Calculated properties

Q: What does TASK on r2SCAN geometries give for the (111) coherent twin boundary in beryllium telluride [F-43m, no. 216] (twinned by rotation, not reflection, boundary recurring every 36 Å) (remark: not checked against measurements)?
A: The theoretical bandgap of the fault-free crystal is 3.165 eV.

Q: What does HSE06 on r2SCAN geometries give for the antiphase boundary on (110) in SiC [F-43m] (after sliding sideways from the ideal structure, under 3% tensile strain along the plane's normal, counting the work against that constant stress, repeated every 30 Å) (remark: not checked against measurements)?
A: The theoretical bandgap of the fault-free crystal is 2.026 eV.

Task: estimate the HSE06 on r2SCAN geometries result for the twin lamella with a thickness of 3d (d = interplanar spacing) on (111) in zinc telluride [F-43m, no. 216] (for the pair of interfaces, repeat distance 53 Å) (remark: not checked against measurements).
Answer: theoretical bandgap of the fault-free crystal 2.238 eV

Q: What does TASK on r2SCAN geometries give for the twin lamella with a thickness of 3d (d = interplanar spacing) on (111) in beryllium selenide [F-43m, no. 216] (for the pair of interfaces, repeat distance 54 Å) (remark: not checked against measurements)?
A: The theoretical bandgap of the fault-free crystal is 3.982 eV.

Q: What does TASK on r2SCAN geometries give for the intrinsic stacking fault (ISF) on (111) in boron nitride [F-43m, no. 216] (εzz = +3% (z ∥ plane normal), enthalpy at the corresponding fixed σzz, repeat distance 49 Å) (remark: not checked against measurements)?
A: The theoretical bandgap of the fault-free crystal is 5.358 eV.

Q: What does HSE06 on r2SCAN geometries give for the (111) coherent twin boundary in boron arsenide [F-43m, no. 216] (twinned by rotation, not reflection, boundary recurring every 36 Å) (remark: not checked against measurements)?
A: The theoretical bandgap of the fault-free crystal is 1.827 eV.

Q: What does TASK on r2SCAN geometries give for the (111) coherent twin boundary in indium(III) phosphide [F-43m, no. 216] (rotation twin, +3% strain along the plane normal (tension positive), mechanical work at that constant stress taken into account, period 35 Å) (remark: not checked against measurements)?
A: The theoretical bandgap of the fault-free crystal is 1.528 eV.

Q: What does HSE06 on r2SCAN geometries give for the (111) coherent twin boundary in gallium antimonide [F-43m, no. 216] (rotational twin, out-of-plane strain of −3%, with the work done against the resulting stress, held constant, included, one boundary per 34 Å) (remark: not checked against measurements)?
A: The theoretical bandgap of the fault-free crystal is 0.619 eV.

Task: estimate the HSE06 on r2SCAN geometries result for the shifted (110) antiphase boundary in cadmium selenide [F-43m, no. 216] (translation state displaced in-plane from the ideal structure, recurring with a period of 30 Å) (remark: not checked against measurements).
Answer: theoretical bandgap of the fault-free crystal 1.486 eV